Calculated properties

| crystal | case | theory | remark | result |
|---|---|---|---|---|
| (101)-oriented alpha-cristobalite SiO2 with 4.9 Q3 Si-OH surface sites per nm² | band of the O-H stretch of weakly hydrogen-bonded OH bonded to Si (one mode per cell) at the reacting site before the step O-SiH3* + H2O → O-SiH2(OH)* + H2 (earlier: SiH3(NiPr2) binds at O-H and loses NiPr2 as HNiPr2), 1.6 nm² cell | rev-vdW-DF2 | not checked against measurements | IR intensity per cell with the field normal to the surface 44 km/mol |
| clean Si(001)-(2×1) surface | band of the As-H stretch of AsH2 bonded to Si (the lower in wavenumber of 2 such; one mode per cell) at the reacting site after the step AsH3(g) → AsH2* + H* (at the two atoms of one dimer (bare Si and bare Sn)), 2.4 nm² cell | DFT (PBEsol) | not checked against measurements; the product may have lower forms; rough, from few k-points | absolute IR intensity A per cell (E ∥ surface, both directions summed) 26 km/mol |